DFT results

formula	symmetry	experiment	method	remark	enthalpy of formation [eV atom⁻¹]
Ti6TaAlC4	P-6m2	-	PET-MAD-S 1.6 (machine-learned potential)	-	-0.83
BaCaCu4Si4N2	Cmmm	-	LAK	doubtful: it includes the strain energy of another functional's geometry	-0.42
TaB2	R-3m	TaB2 (hexagonal, P6/mmm): formation enthalpy -52 kcal/mol	GGA-PBEsol	-	-0.34
ZrNbGe2Sb2	P4mm	-	optB86b-vdW	-	-0.51
Al2In2AsSb3	C2	-	LDA	-	-0.19
Sr2Bi2O2Se3	C2/m	-	HSE	-	-1.57
Sr3P2	C2/m	Sr3P2 (phase not stated): formation enthalpy -160.03 kcal/mol (298 K)	GGA-PBEsol	-	-1.08
VCrB	Ima2	-	optB88-vdW	-	-0.45
B4NP2As	Pm	-	r²SCAN	-	-0.22
SrMoO4	Cmcm	SrMoO4 (I41/a): formation enthalpy -370 kcal/mol (298 K)	HSE	doubtful: it includes the strain energy of another functional's geometry	-2.52
Cd3SSe2	P31m	-	PET-MAD-S 1.6 (machine-learned potential)	-	-0.78
LaYV2O8	I-4m2	-	LDA	-	-3.34